Computed values

| Compound | Symmetry | Functional | Remark | Result |
|---|---|---|---|---|
| Pnnm FeAs2(010) on I41/amd ScVO4(101) | - | r²SCAN+rVV10 | - | ideal work of separation 0.344 J/m²; d$_{min}$ (film–substrate) 1.99 Å; dipole-induced potential shift at the interface 1.51 eV |
| FeMoP | Pnma, #62 | DFT (r2SCAN) | - | shear modulus G 154 GPa; elastic modulus 390 GPa |
| R3m BaTiO3(11-20) on I-42d CuGaSe2(110) | - | r²SCAN+rVV10 with HSE06 band edges | - | VBO (BaTiO$_3$ relative to CuGaSe$_2$) -3.05 eV; CBO (BaTiO$_3$ relative to CuGaSe$_2$) -0.744 eV |
| interface between Rh(111) and Sr$_2$TiO$_4$(001) (K2NiF4 structure) | - | r²SCAN+rVV10 | this method failed a lab check: a work of adhesion's change between two substrates | ideal work of separation 1.13 J/m²; W$_{adh}$ (upper limit 2 × metal surface energy) 1.13 J/m²; contact angle 125 degrees |
| BaO$_2$Zn | P3$_1$21, #152 | HSE06 with spin-orbit coupling where it matters, at 300 K | - | hole density-of-states effective mass (HSE06) 4.88 m_e |
| MgSTe (Te content 6.25%)/ZnCdS (Zn content 6.25%) on GaAs(001) | - | HSE06 + spin-orbit coupling | - | CBO (Zn$_{0.0625}$Cd$_{0.9375}$S relative to MgS$_{0.9375}$Te$_{0.0625}$) -1.40 eV; VBO (MgS$_{0.9375}$Te$_{0.0625}$ relative to Zn$_{0.0625}$Cd$_{0.9375}$S) -0.133 eV; calculated band gap E$_g$ of MgS$_{0.9375}$Te$_{0.0625}$ 3.63 eV; calculated band gap E$_g$ of Zn$_{0.0625}$Cd$_{0.9375}$S 2.10 eV |
| Fm-3m Co2MnGe(111) on P63/mmc YSF(0001) | - | r²SCAN+rVV10 with HSE06 band edges | this method failed a lab check: a barrier's change between two metals on one substrate | n-type SBH 0.749 eV; p-type SBH 2.78 eV |
| film of Ru$_3$Tc on a-HfO$_2$ | - | DFT (r2SCAN) | a learned potential made the glass; this method failed a lab check: effective work function on HfO₂ | WF_eff 4.34 eV |
| SrSn(010) (Cmcm)/Cu(100) (Fm$\bar{3}$m) junction, fit 3 | - | r²SCAN+rVV10 | - | ideal work of separation 1.45 J/m²; d$_{min}$ (film–substrate) 2.79 Å; CPD -2.57 eV |
| C$_3$Se$_2$Y$_6$ | C2/m, #12 | DFT (r2SCAN) | - | formation energy per atom -1.14 eV atom⁻¹ |
| C$_3$ScTa$_2$ | P$\bar{3}$m1, #164 | DFT (r2SCAN) | - | exothermicity of the reaction with Mg(s) 0.00 eV per Mg atom; weight gain in the first step of magnesium uptake 0.0 % |
| Pm-3m HoRh(110) on F-43m TiNiSn(110) | - | r²SCAN+rVV10 | - | d$_{min}$ (film–substrate) 2.57 Å; dipole-induced potential shift at the interface -0.633 eV |